First-principles data

SrCr₂O₄ (Pnma); r²SCAN+U; b-axis electron effective mass: 1.4 m0; electron mass parallel to the c-axis: 2.1 m0; effective mass of electrons along the crystallographic a axis: 9.8 m0
EuMnOSe (Cmc2₁); r²SCAN; electron mass parallel to the c-axis: 0.73 m0; effective mass of electrons along the crystallographic a axis: 1.4 m0; b-axis electron effective mass: 2.0 m0
Ta₂O₅ (C2/m); r²SCAN+rVV10; electron mass parallel to the c-axis: 0.29 m0; b-axis electron effective mass: 0.39 m0; effective mass of electrons along the crystallographic a axis: 31 m0
C₇H₇NS₄W (P-1); r²SCAN+rVV10; me* at 7° from [1−10]: 1.2 m0; electron effective mass at 20° from the a axis: 8.8 m0
RbGaO₂ (I-42d); r²SCAN; electron effective mass in the ab plane: 0.38 m0; electron mass parallel to the c-axis: 0.37 m0
Li2UCl6 (P-31c); r²SCAN+rVV10; electron effective mass in the ab plane: 38 m0
LiCuF₄ (P2₁/c); r²SCAN; electron m* at 6° relative to the a–b plane normal: 2.9 m0; b-axis electron effective mass: 7.7 m0; electron effective mass at 6° from the a axis: 11 m0
Ca₂FeCrO₅ (Pnma); r²SCAN+U; b-axis electron effective mass: 6.4 m0; effective mass of electrons along the crystallographic a axis: 19 m0; electron mass parallel to the c-axis: 23 m0
AgCuF₃ (P6₃/mmc); r²SCAN; electron effective mass in the ab plane: 2.7 m0; electron mass parallel to the c-axis: 4.0 m0
C14H11NO3 (P21); r²SCAN+rVV10; b-axis electron effective mass: 7.5 m0
SrP₆N₁₂H₄ (Fmm2); r²SCAN; electron mass parallel to the c-axis: 0.79 m0; b-axis electron effective mass: 0.82 m0; effective mass of electrons along the crystallographic a axis: 1.1 m0
HoPSeS₃ (P-1); r²SCAN+rVV10; electron effective mass at 24° from the a axis: 0.52 m0; effective electron mass at 21° to the b* axis: 0.77 m0; effective electron mass at 24° to the c direction: 2.5 m0
C₁₄H₁₂ClNO₂S (P-1); r²SCAN+rVV10; electron effective mass at 5° from the a axis: 1.6 m0; effective electron mass at 6° to the b* axis: 3.0 m0; electron m* at 2° relative to the a–b plane normal: 19 m0
AgGa₂O₂(AsO₄) (C2/c); r²SCAN; electron m* at 7° relative to the a–b plane normal: 0.33 m0; effective mass of electrons in the plane perpendicular to that direction: 0.36 m0
K₃Ca₂WO₆ (C2/m); r²SCAN+U; electron effective mass at 3° from the a axis: 1.6 m0; b-axis electron effective mass: 3.8 m0; electron m* at 3° relative to the a–b plane normal: 3.9 m0
NaLiSnO₃ (C2/m); r²SCAN; electron m* at 3° relative to the a–b plane normal: 0.45 m0; effective mass of electrons in the plane perpendicular to that direction: 0.37 m0